capacitor at V = 0 (film: wurtzite Al₀.₆₇Sc₀.₃₃N (0001), both electrodes: TiN (111) with Ti termination), 8 cation planes thick, ordered alloy with zigzag chains of the rarer cation, at +2% biaxial strain, rock-salt TiN strained to fit the film, abrupt single-domain model, planes counted from the interface that the polarization points away from by r2SCAN+rVV10 (remark: not checked against measurements) -> electronic density of states D(E_F) in cation layer 7 0.0069 per eV per cation, electronic density of states D(E_F) in cation layer 8 0.022 per eV per cation
polar o-phase (Pca21) Hf₀.₅Zr₀.₅O₂(001) with CoSi₂(110) top and bottom contacts shorted together, 8 cation planes thick, ordered alloy, fluorite-type CoSi2 strained to fit the film, abrupt single-domain model, polarization counted from cubic fluorite, planes counted from the interface that the polarization points away from by r2SCAN+rVV10 (remark: not checked against measurements) -> electronic density of states D(E_F) in cation layer 7 0.0056 per eV per cation, electronic density of states D(E_F) in cation layer 8 0.095 per eV per cation
shorted FeCAP made of (001)-oriented Pca21 Hf₀.₅Zr₀.₅O₂ and (111)-oriented, titanium-terminated TiN electrodes, 8 cation planes thick, ordered alloy, at -2% biaxial strain, rock-salt TiN strained to fit the film, abrupt single-domain model, polarization counted from cubic fluorite, planes counted from the interface that the polarization points away from by r2SCAN+rVV10 (remark: not checked against measurements) -> electronic density of states D(E_F) in cation layer 7 0.066 per eV per cation, electronic density of states D(E_F) in cation layer 8 0.28 per eV per cation
a shorted capacitor of wurtzite GaN (0001) between Hf-ended HfN(111) electrodes, 8 cation planes thick, rock-salt HfN strained to fit the film, single domain, planes counted from the interface that the polarization points away from by r2SCAN+rVV10 (remark: not checked against measurements; an interface reacted) -> electronic density of states D(E_F) in cation layer 7 0.056 per eV per cation, electronic density of states D(E_F) in cation layer 8 0.15 per eV per cation
short-circuited NiSi₂/o-ZrO₂/NiSi₂ heterostructure (polar Pca2_1 phase, Si-terminated electrodes, all layers (001)-oriented), 8 cation planes thick, fluorite-type NiSi2 strained to fit the film, abrupt single-domain model, polarization counted from cubic fluorite, planes counted from the interface that the polarization points away from by r2SCAN+rVV10 (remark: not checked against measurements; the electrode is strained by up to 5.8%; an electrode reconstructed) -> electronic density of states D(E_F) in cation layer 7 0.0082 per eV per cation, electronic density of states D(E_F) in cation layer 8 0.11 per eV per cation
a shorted capacitor of wurtzite AlN (0001) between Pd(110) electrodes, 8 cation planes thick, fcc Pd strained to fit the film, abrupt single-domain model, planes counted from the interface that the polarization points away from by r2SCAN+rVV10 (remark: not checked against measurements) -> electronic density of states D(E_F) in cation layer 7 0.0091 per eV per cation, electronic density of states D(E_F) in cation layer 8 0.013 per eV per cation
shorted FeCAP made of (001)-oriented Pca21 Hf₀.₅Zr₀.₅O₂ and (111)-oriented, nitrogen-terminated TaN electrodes, 8 cation planes thick, ordered alloy, rock-salt TaN strained to fit the film, abrupt single-domain model, polarization counted from cubic fluorite, polarity named as it started, planes counted from the interface that the polarization points away from by r2SCAN+rVV10 (remark: not checked against measurements; the film didn't stay uniform, so its phase and any polarization are only the starting ones; an electrode reconstructed) -> electronic density of states D(E_F) in cation layer 7 0.00052 per eV per cation, electronic density of states D(E_F) in cation layer 8 0.014 per eV per cation
a shorted capacitor of tetragonal (P4mm) BaTiO3 (001) between Au(001) electrodes, 16 cation planes thick, ending in TiO2 below and BaO above, fcc Au strained to fit the film, abrupt single-domain model, polarized toward the top interface, reached by spontaneous reversal from the opposite polarity, planes counted from the interface that the polarization points away from by r2SCAN+rVV10 (remark: not checked against measurements) -> electronic density of states D(E_F) in cation layer 7 2.9e-05 per eV per cation, electronic density of states D(E_F) in cation layer 8 2.2e-07 per eV per cation, electronic density of states D(E_F) in cation layer 9 7.7e-06 per eV per cation, electronic density of states D(E_F) in cation layer 10 1.7e-07 per eV per cation, electronic density of states D(E_F) in cation layer 11 5.5e-05 per eV per cation, electronic density of states D(E_F) in cation layer 12 3.8e-06 per eV per cation